Simulation summary

Calculations on the reaction O-Co(C5H5)* + H2O → O-Co(OH)* + CpH (co-reactant's ligand exchange; following O-H* + CoCp2 → O-Co(C5H5)* + CpH; the grafted Co is bonded to two O of the surface) on hydroxylated monoclinic HfO₂(1̄11) surface with terminal and bridging OH densities of 2.3 and 2.3 nm⁻², respectively (lateral cell area of 1.31 nm²) with r2SCAN+rVV10 yield a Bader net atomic charge on the reacting Co atom, transition state of 1.04 e, a Bader net atomic charge on the reacting O atom, transition state of -1.24 e and a Bader net atomic charge on the reacting H atom, transition state of 0.30 e.